Computed values

r2SCAN run on lattice diffusion of W in fcc Ir (remark: this method missed its lab check) finished: energy of the substitutional W above the most stable state of W there = 0.00 eV, energy of the pair of substitutional W and a vacancy on Ir sites above the most stable state of W there = 1.58 eV